1. α-cristobalite SiO₂(101) surface with 4.9 single silanol groups per nm², O atom (in BCl3HHfO2; bonded to H, B and Hf) of the adsorbed product of the step B-O-H* + HfCl4 → B-O-HfCl3* + HCl (earlier: BCl3 binds at O-H and loses Cl as HCl, then H2O replaces the grafted group's Cl with OH, releasing HCl (twice)), coverage 0.61 per nm²: r2SCAN ΔSCF on r2SCAN+rVV10 geometries (remark: its lab check passed, but had no case like this; the product may have lower forms) O 1s core ionization energy (relative to the vacuum level of the surface with no adsorbate, calibrated using one experimental peak) 539.48 eV, oxygen 1s core-electron binding energy shift (ΔCEBE) from the same level in the substrate 1.51 eV, initial-state contribution to the O 1s core-level shift relative to the substrate peak 1.12 eV, O 1s final-state shift vs. the substrate line 0.39 eV
2. amorphous InGaZnO4 (cooled at 270 K/ps), O atom (bonded to 3 In and 1 Zn; 2.51 Å from the defect) at an O vacancy (charge +2; the missing O was bonded to 1 In, 1 Ga and 1 Zn; nearest metals Ga at 1.7 Å, Zn at 2.4 Å, In at 2.9 Å, Zn at 3.1 Å and In at 3.6 Å): LAK on r2SCAN geometries (remark: such values missed their lab check; a learned potential made the glass; the structure isn't a minimum in HSE06; the sign means little, as η is near 1) ¹⁷O quadrupole coupling constant (C_Q) 2.24 MHz